Computed values

| crystal | space group | method | energy of formation [eV/atom] |
|---|---|---|---|
| cubic RbSbF6 (rubidium hexafluoroantimonate) | Fm-3m, cubic | PET-MAD-S 1.6 (machine-learned potential) | -2.75 |